Calculated properties

Crystal & System & Theory & Remark & net growth per cycle of ruthenium at a deposition temperature of 300 °C [atoms/nm²] \\
\hline
thermal ALD of Ru films on a Ru(0001) substrate by alternating pulses of Ru(η4-C4H6)(η6-C6H5Et) and N$_{2}$H$_{4}$ & doses: 10 Pa for 2 s then 100 Pa for 10 s, with 5 s purges, PhEt: ethylbenzene & a mean-field microkinetic model on optB88-vdW//rev-vdW-DF2 (worse than guessing on published processes) & this model missed its lab check; the precursor already loosens a ligand as it lands; the model has no sink for the precursor's carbon, so any that stays limits growth; self-limited growth, with solid C favoured & 0.95 \\